DFT results

AlGaYZn2 in P4/nmm, tetragonal; PET-OMat-S (machine-learned potential); energy relative to the Pma2 order -27.60 meV/atom